Computed values

Formula	Functional	Remark	Enthalpy of bond dissociation at 298 K [kJ mol⁻¹]
the gas-phase reaction W(NtBu)2(NMe2)2 → W(NtBu)2(NMe2) + NMe2	ωB97M(2)//PBE0-D3(BJ)	not checked against measurements	359.8